Calculated properties

Within r2SCAN+rVV10, Pm-3m LaZn(100) on R-3m CuGaO2(01-12) (remark: this method failed a lab check: work of separation) is found to have an interfacial work of separation of 2.10 J/m².
the Al(100)/ML ZrNCl junction was studied in r2SCAN+rVV10 with HSE06 band edges (remark: this method failed a lab check: a barrier's change between two contacts, against spectra), where its n-type Schottky barrier height equals 0.229 eV and its p-type Schottky barrier height equals 2.652 eV.
Within r2SCAN+rVV10 with HSE06 band edges, the 2D heterostructure ZrNI/MoSe2 (remark: this method failed a lab check: barrier for holes) is found to have a valence band step from ZrNI to MoSe2 of -0.225 eV.
P-43n Ag3PO4(100) on I-43m Ca4Al6O13(100) was studied in r2SCAN+rVV10 with HSE06 band edges, where its valence band step from Ca4Al6O13 to Ag3PO4 equals 1.15 eV and its conduction band step from Ca4Al6O13 to Ag3PO4 equals -2.67 eV.
InGaP2(110) contacted by In was studied in r2SCAN with HSE06 band edges (remark: this method failed a lab check: a barrier's change between two contacts on one III–V crystal; this method failed a lab check: a barrier's change between two nitrides or other such compounds on Si or Ge), where its n-type Schottky barrier height equals 1.01 eV and its p-type Schottky barrier height equals 0.72 eV.
P2/c NiWO4(120) on P-1 HfZrO4(001) [baddeleyite (001)] was studied in r2SCAN+rVV10 with HSE06 band edges, where its valence band step from HfZrO4 to NiWO4 equals 0.60 eV and its conduction band step from HfZrO4 to NiWO4 equals -0.88 eV.
Within HSE06 with spin–orbit coupling, In0.4375Al0.5625As/InP on InP(110) is found to have a conduction band step from In0.4375Al0.5625As to InP of -0.287 eV, a valence band step from InP to In0.4375Al0.5625As of 0.174 eV, a theoretical band gap of In0.4375Al0.5625As of 1.497 eV and a theoretical band gap of InP of 1.384 eV.
Within r2SCAN, a-BO0.33N0.78 on a Si substrate (remark: a learned potential made the glass; this method failed its lab check) is found to have a density of the insulating layer of 1.763 g/cm³ and a high-frequency dielectric constant of the insulator of 2.884.
Within r2SCAN+rVV10 with HSE06 band edges, a Pnma YCuS2(001)/Pnnm InS(010) stack is found to have a valence band step from InS to YCuS2 of -0.03 eV and a conduction band step from InS to YCuS2 of 0.73 eV.
Si(001) contacted by Ru2Si, with segregated Pd was studied in r2SCAN, where its areal energy density of the interface equals -0.34 J/m².
Within r2SCAN+rVV10, the Au(111)/BP(110) interface is found to have a vertical distance across the interface of 2.18 Å.
a P63/mmc WS2(0001)/F-43m InP(111)B stack was studied in r2SCAN+rVV10 with HSE06 band edges, where its valence band step from InP to WS2 equals -0.65 eV and its conduction band step from InP to WS2 equals -0.53 eV.
the Bi(0001)/Ta2O5(100) interface was studied in r2SCAN+rVV10, where its vertical distance across the interface equals 2.65 Å.
In0.25Al0.75P/Al0.375Ga0.625As0.75P0.25 on GaAs(001) was studied in HSE06 with spin–orbit coupling, where its conduction band step from In0.25Al0.75P to Al0.375Ga0.625As0.75P0.25 equals 0.378 eV, its valence band step from Al0.375Ga0.625As0.75P0.25 to In0.25Al0.75P equals -0.549 eV, its theoretical band gap of In0.25Al0.75P equals 2.049 eV and its theoretical band gap of Al0.375Ga0.625As0.75P0.25 equals 1.878 eV.
Within r2SCAN+rVV10, a P-4m2 HgCdTe2(100) [zincblende (110)]/F-43m CdTe(110) stack, coincidence cell 2 (remark: not checked against measurements) is found to have a valence band step from CdTe to HgCdTe2 of 0.20 eV and a conduction band step from CdTe to HgCdTe2 of -0.67 eV.
Within r2SCAN+rVV10, the CuAu(101)/baddeleyite-structured ZrO2(−111) interface (remark: this method failed a lab check: a work of adhesion's change between two substrates) is found to have an interfacial work of separation of 0.86 J/m², a work of adhesion (lesser of the work of separation and twice the metal surface energy) of 0.86 J/m² and a contact angle θ of 113 deg.